Simulation summary

Formula & Symmetry & System & Theory & Result \\
\hline
rhombohedral AgHf2IrSn2 & R3m, No. 160 & +1.6% uniaxial deformation along [1-100] & SCAN & calculated Eg 0.9 eV \\
trigonal ordered SnS0.25Te1.75 & P3m1, No. 156 & - & rev-vdW-DF2 & average volume per atom 31 Å3/atom \\
α-Ti & P63/mmc & - & revPBE & DOS at the Fermi level 0.996 states/eV per atom; total energy with respect to the P6/mmm structure 1.49 meV atom⁻¹ \\
tetragonal NiZr & P4/nmm, No. 129 & pressurized to 7.5 GPa & PBE & D(E) averaged from about 0.2 eV below to about 0.2 eV above EF 0.955 states/eV per atom \\
Nb3CS2 & P-3m1 & at 12 GPa & PW91 & D(E) averaged from about 0.4 eV below to about 0.4 eV above EF 0.650 states/eV per atom \\
HfZrO4 & P-4m2 & -1.6% uniaxial strain along [110] & LDA & E(ε) − E(0) 4.284 meV atom⁻¹; σ_uniaxial (tensile > 0) -7.718 GPa \\
HfSnO4 & R-3m & - & MACE-MPA-0 (machine-learned potential) & average volume per atom 11 Å3/atom \\
cubic AgSn3 & Pm-3m, No. 221 & - & PET-MAD-S 1.6 (machine-learned potential) & longitudinal wave velocity of the polycrystalline aggregate 2.850 km s⁻¹; shear sound speed (polycrystalline) 1.022 km s⁻¹; Debye temperature from elastic constants 119.1 K \\